Simulation summary

compound & space group & case & method & remark & energy of formation [eV] \\
\hline
NbIr7 & Fm-3m & neutral niobium vacancy, in the niobium-rich limit, using a cell of 32 atoms & HSE & doubtful: it includes the strain energy of another functional's geometry & 3.6 \\
Ni2B & Fm-3m & neutral nickel on the boron site, in the boron-rich limit, using a cell of 24 atoms & PET-OMAD-S (machine-learned potential) & - & 4.1 \\
Co2Pd3Ni3 & Cm & neutral palladium vacancy (next to 2 Co, 6 Ni and 4 Pd), 24-site supercell, all Δμ = 0 relative to the elemental phases & HSE & doubtful: it includes the strain energy of another functional's geometry & 1.6 \\
Tl2PdBr4 & P4/mmm & neutral bromine vacancy, 28-site supercell, all Δμ = 0 relative to the elemental phases & GGA-PBEsol & - & 2.1 \\
In5GaP3As3 & Pm & neutral indium vacancy (site 2 of 5), 24-site supercell, all Δμ = 0 relative to the elemental phases & r²SCAN & doubtful & 3.8 \\
ZrCo4P2 & P42/mnm & neutral zirconium vacancy, 28-site supercell, all Δμ = 0 relative to the elemental phases & r²SCAN & doubtful: it includes the strain energy of another functional's geometry & 3.8 \\
SrSnS2 & Pmn21 & neutral sulfur vacancy (next to 5 Sn and 1 Sr), 32-site supercell, all Δμ = 0 relative to the elemental phases & N12 & - & 2.2 \\
In2Al5P2As5 & Cm & neutral phosphorus on the indium site (next to 4 As), 42-site supercell, all Δμ = 0 relative to the elemental phases & r²SCAN & - & 2.4 \\
TiTaWMo & F-43m & neutral Ti-on-W antisite, 32-atom cell, from the pure elements & GGA-PBEsol & - & 0.1 \\
Hf2ZrRhAu2Al3 & Amm2 & neutral hydrogen interstitial, 36-site supercell, all Δμ = 0 relative to the elemental phases & vdW-DF3-opt2 & doubtful: it includes the strain energy of another functional's geometry & 0.0 \\
Nb2Mn3Ge & R-3m & neutral germanium on the niobium site, 24-site supercell, all Δμ = 0 relative to the elemental phases & r²SCAN & - & 0.6 \\
CaMg2Cu2 & I4/mmm & neutral native copper interstitial, 25-site supercell, all Δμ = 0 relative to the elemental phases & optB88-vdW & doubtful: it includes the strain energy of another functional's geometry & 1.2 \\
Ga3AlP3Sb & Pmm2 & neutral Ga vacancy (site 1 of 3), 32-atom cell, from the pure elements & GGA-PBEsol & doubtful & 2.1 \\
Au2BrI & Cmme & neutral iodine on the bromine site, 32-site supercell, all Δμ = 0 relative to the elemental phases & r2SCAN+D3(BJ) & - & 0.1 \\
Ni4AuAgIn6 & P2/m & neutral Ag-on-Ni antisite (site 3 of 4), 36-atom cell, from the pure elements & PET-OMat-S (machine-learned potential) & - & 0.6 \\
Ag2HgSnTe4 & I-42m & neutral tellurium vacancy, 32-site supercell, all Δμ = 0 relative to the elemental phases & HSE & doubtful: it includes the strain energy of another functional's geometry & 1.1 \\